First-principles data

Within transition-state theory on optB88-vdW//r2SCAN+rVV10, bis(cyclopentadienyl)dihydridomolybdenum adsorbed on a full inhibitor layer of acetic acid (bound by AcOH → C2H3O2* + ½ H2; 7.4 per nm²), less one molecule per cell, on bare tungsten(110) (surface cell area 1.48 nm²) (remark: not checked against measurements; with estimated vibrations) is found to have a log10 k_des (k_des in s⁻¹) for desorption of the intact molecule at 150 °C of 11.7 and a log10 k_des (k_des in s⁻¹) for desorption of the intact molecule at 250 °C of 12.7.
Tricarbonyl(trimethylenemethane)ruthenium adsorbed on a full inhibitor layer of ethanol (bound by EtOH + OH* → C2H5O* + H2O; 5.4 per nm²) on amorphous Al₂O₃ with 7.2 OH/nm² (surface cell area 1.11 nm²) was studied in transition-state theory on r2SCAN+rVV10 (remark: not checked against measurements; one patch of a glass that a learned potential made; the slab has a lower form; with estimated vibrations), where its log10 k_des (k_des in s⁻¹) for desorption of the intact molecule at 150 °C equals 12.1.
Mo(CO)6 adsorbed on a full inhibitor layer of butyl(dimethylamino)dimethylsilane (bound by SiMe2(nBu)(NMe2) → SiC8H20N* + ½ H2; 2.0 per nm²) on bare molybdenum(110) (surface cell area 1.54 nm²) was studied in transition-state theory on rev-vdW-DF2//r2SCAN+rVV10 (remark: not checked against measurements; with estimated vibrations), where its log10 k_des (k_des in s⁻¹) for desorption of the intact molecule at 150 °C equals 12.9.
H2 adsorbed on a full inhibitor layer of methanethiol (bound by MeSH → CH3S* + ½ H2; 6.1 per nm²) on bare copper(111) (surface cell area 1.48 nm²) was studied in transition-state theory on rev-vdW-DF2//r2SCAN+rVV10 (remark: r2SCAN+rVV10 missed its lab check on layers' densities and losses), where its log10 k_des (k_des in s⁻¹) for desorption of the intact molecule at 350 °C equals 13.0 and its log10 k_des (k_des in s⁻¹) for desorption of the intact molecule at 450 °C equals 12.9.
Within transition-state theory on rev-vdW-DF2//r2SCAN+rVV10, (ethylcyclopentadienyl)(pyrrolyl)ruthenium adsorbed on a full inhibitor layer of bis(dimethylamino)dimethylsilane (bound by SiMe2(NMe2)2 + H* → SiC4H12N* + C2H7N; 2.1 per nm²) on amorphous SiO2 with 4.1 OH per nm² (1.45 nm² cell) (remark: not checked against measurements; one patch of a glass that a learned potential made; the slab has a lower form; with estimated vibrations) is found to have a log10 k_des (k_des in s⁻¹) for desorption of the intact molecule at 150 °C of 11.9.
(dimethylamino)trimethylsilane adsorbed on β-Si3N4(0001) with 6.0 Si-H and 6.0 NH per nm² (1.50 nm² cell) was studied in transition-state theory on optB88-vdW//r2SCAN+rVV10 (remark: not checked against measurements), where its log10 k_des (k_des in s⁻¹) for desorption of the intact molecule at 150 °C equals 10.3, its log10 k_des (k_des in s⁻¹) for desorption of the intact molecule at 250 °C equals 11.8 and its log10 k_des (k_des in s⁻¹) for desorption of the intact molecule at 350 °C equals 12.7.
Tetrakis(dimethylamido)hafnium adsorbed on dimerized (100) face of Si₀.₅Ge₀.₅ (2×1 reconstruction, every dimer atom singly H-terminated) (surface cell area 1.22 nm²) was studied in transition-state theory on rev-vdW-DF2//r2SCAN+rVV10 (remark: not checked against measurements; one random arrangement of the alloy), where its log10 k_des (k_des in s⁻¹) for desorption of the intact molecule at 150 °C equals 12.6.
Within transition-state theory on HSE06-D3(BJ)//r2SCAN+rVV10, a full inhibitor layer of pyridine (bound by pyridine → pyridine*) on amorphous HfO₂ with 6.7 OH/nm² (inhibitor coverage 1.7 nm⁻² (molecules), 1.19 nm² cell) (remark: r2SCAN+rVV10 missed its lab check on layers' densities and losses; one more molecule would fit; one patch of a glass that a learned potential made; this layer may not form) is found to have a log10 k_des (k_des in s⁻¹) for desorption of the intact molecule at 150 °C of 8.0, a log10 k_des (k_des in s⁻¹) for desorption of the intact molecule at 250 °C of 9.8, a log10 k_des (k_des in s⁻¹) for desorption of the intact molecule at 350 °C of 10.9 and a log10 k_des (k_des in s⁻¹) for desorption of the intact molecule at 450 °C of 11.7.
SiH3(NSi2H6) adsorbed on Si(100)-(2×1) with two H per dimer, one on each dimer atom (surface cell area 1.18 nm²) was studied in transition-state theory on ωB97M-V//r2SCAN+rVV10 (remark: not checked against measurements), where its log10 k_des (k_des in s⁻¹) for desorption of the intact molecule at 150 °C equals 11.3 and its log10 k_des (k_des in s⁻¹) for desorption of the intact molecule at 250 °C equals 12.4.
Within transition-state theory on HSE06-D3(BJ)//r2SCAN+rVV10, tetrakis(dimethylamido)hafnium adsorbed on a full inhibitor layer of (dimethylamino)trimethylsilane (bound by SiMe3(NMe2) + H* → SiC3H9* + C2H7N; 3.0 per nm²), less one molecule per cell, on hydroxylated m-ZrO₂(-111), bridging OH coverage 4.5 nm⁻² (surface cell area 1.33 nm²) (remark: not checked against measurements; with estimated vibrations) is found to have a log10 k_des (k_des in s⁻¹) for desorption of the intact molecule at 150 °C of 11.5.
Tricarbonyl(trimethylenemethane)ruthenium adsorbed on a full inhibitor layer of 3-hexyne (bound by hexyne + H* → C6H11*; 2.7 per nm²), less one molecule per cell, on amorphous TiO₂ with 4.1 OH/nm² (surface cell area 1.46 nm²) was studied in transition-state theory on rev-vdW-DF2//r2SCAN+rVV10 (remark: not checked against measurements; one patch of a glass that a learned potential made; with estimated vibrations), where its log10 k_des (k_des in s⁻¹) for desorption of the intact molecule at 150 °C equals 12.0.
Within transition-state theory on r2SCAN+rVV10, bis(ethylcyclopentadienyl)ruthenium adsorbed on a full inhibitor layer of ethanol (bound by EtOH → C2H5O* + ½ H2; 5.4 per nm²), less one molecule per cell, on bare Co(0001) (1.47 nm² cell) (remark: not checked against measurements; the reference layer relaxed to a lower form; with estimated vibrations) is found to have a log10 k_des (k_des in s⁻¹) for desorption of the intact molecule at 150 °C of 12.4.